DFT results

Calculations on C1 Mo2 Sn1 (R3m, No. 160) with PET-OMAD-S (machine-learned potential) yield a bulk modulus of 169 GPa.
With PBEsol, we obtain for Sb2 Sr2 Zn1 (Cmc21, No. 36) a bulk modulus of 37 GPa.